Calculated properties

amorphous SiO2 bearing 4.1 OH groups per square nanometer, Sb atom (in C2H6NSb; bonded to N, and to 2 O of the surface) of the adsorbed product of the step O-H* + O-Sb(NMe2)2* → (O)2Sb(NMe2)* + HNMe2 (earlier: Sb(NMe2)3 binds at O-H and loses NMe2 as HNMe2), coverage 0.69 per nm² / HSE06 ΔSCF on r2SCAN+rVV10 geometries (remark: its lab check passed, but had no case like this; one small patch, and a learned potential made the glass; the surface is metastable, as it has a lower form; its calibration, in a metal, may not carry over; the product may have lower forms; less sure, as electrons probably drifted into a level that the hole pulls down) / core-level Sb 3d5/2 binding energy (from the vacuum level of the adsorbate-free surface, calibrated to one measured line) 536.11 eV